Computed values

Calculations on tetragonal BaLaN in P4/nmm, no. 129 with hybrid DFT (HSE06) (remark: doubtful: differences from other cells or methods may come from unequal k-meshes, smearings or other settings) yield a lowest zone-center optical phonon frequency (negative if imaginary) of 23.57 cm^-1.
Calculations on hexagonal KLuO2 in P63/mmc, no. 194 (same cell size and shape as KYO2) with DFT (PBEsol) yield a lowest zone-center optical phonon frequency (negative if imaginary) of 37.60 cm^-1, a direction-averaged optical dielectric constant of 3.724, a mean long-wavelength refractive index of 1.930 and a birefringence (n_e − n_o) of -0.169.